formula	system	theory	remark	result
OH/NH-covered β-Si3N4(0001), with 6.0 OH nm⁻² and 6.0 NH nm⁻²	reaction N-H* + Hf(NO3)4 → N-Hf(NO3)3* + HNO3, 1.50 nm² surface unit cell, gas-phase pressure of 10 Pa	transition-state theory on r²SCAN+rVV10	this method missed its lab check on sticking probabilities; includes a surface proton's move; other bonds change too; the slab has a lower form; with estimated vibrations	log10 A (s⁻¹), reaction from the adsorbed state, 250 °C 12.1; log10 of the first-order rate constant for reaction of the adsorbed species, in s⁻¹, at 250 °C -10.1
layered hexagonal phase of Al0.67Sc0.33N with a boron cation fraction of 16.7%, constrained to stay flat	wz (0001) in-plane lattice, ε_∥ = -2%, 1 SQS, Al24Sc16B8N48	r²SCAN	not checked against measurements	energy relative to the wurtzite film 236.8 meV per formula unit